Formula; Method; Remark; Migration energy along [310] [eV]; Migration energy along [-130] [eV]; Excess migration barrier over bulk for the easiest direction [eV]; Migration barrier in the easiest direction minus the bulk's, plus the segregation energy [eV]
diffusion of the pair of substitutional O and a vacancy on N sites along the Σ5 (001) twist grain boundary in rock-salt TiN; r²SCAN; not checked against measurements; 2.58; 2.58; -0.83; -2.66